Computed values

We ran r²SCAN+rVV10//rev-vdW-DF2 on the reaction Pt(CH3)3Cp(g) + CH3CH(CH3)OH(g) → Pt(s) + CH3C(CH3)O(g) + 4 C2H2(g) + 4 H2(g) (remark: this method missed its lab check, putting depositions too far uphill) and found that its reaction energy from total electronic energies is 10.23 eV, its free energy of reaction, ΔGr, at 200 °C and a partial pressure of 1 bar for each gas is 4.40 eV, its free energy of reaction, ΔGr, at 300 °C and a partial pressure of 1 bar for each gas is 3.42 eV and its free energy of reaction, ΔGr, at 400 °C and a partial pressure of 1 bar for each gas is 2.43 eV. When the reaction Ni(dmap)2(g) + 2 Al(CH3)3(g) → Ni(s) + 2 Al(dmap)(CH3)2(g) + C2H2(g) + 2 H2(g) (dmap: 1-dimethylamino-2-propoxide) is calculated with RPBE//rev-vdW-DF2 (remark: this method missed its lab check, putting depositions too far uphill), the reaction energy from total electronic energies is -0.64 eV, the free energy of reaction, ΔGr, at 200 °C and a partial pressure of 1 bar for each gas is -1.95 eV, the free energy of reaction, ΔGr, at 300 °C and a partial pressure of 1 bar for each gas is -2.16 eV and the free energy of reaction, ΔGr, at 400 °C and a partial pressure of 1 bar for each gas is -2.37 eV.